Calculated properties

Compound; System; Method; Remark; Most-stable-site segregation energy, bulk TiSi2 same-site reference, negative when bound [eV]
interstitial F solute at the (113) twin grain boundary in C54-type TiSi2; 1.4 solute atoms per nm², with a the shortest axis and c the longest; r²SCAN; not checked against measurements; -2.58